r2SCAN + spin-orbit coupling predicts that mobile holes (h⁺) in monoclinic BiSbTe$_{3}$ (space group P2/m, monoclinic) (remark: The undoped crystal's own electrons and holes change the coefficient by 10 μV/K or more up to 10¹⁹ per cm³ at 300 K, up to 10²⁰ at 600 K and up to 10²⁰ at 900 K, and the second set's often at heavier doping and lower temperature too. Those values hang on the gap, and on giving electrons and holes the same relaxation time. r2SCAN usually makes a gap too narrow. HSE06 gives these bands a gap of 0.12 eV) has a thermopower S with 1e+21 carriers/cm³ at 600 K of 66 uV/K.

HSE06 hybrid DFT predicts that electrons in TlHoSe2 (space group R-3m) has a thermopower S with 1e+18 carriers/cm³ at 600 K of -702 uV/K, a thermopower S with 1e+19 carriers/cm³ at 600 K of -504 uV/K, a thermopower S with 1e+20 carriers/cm³ at 600 K of -310 uV/K and a thermopower S with 1e+21 carriers/cm³ at 600 K of -140 uV/K.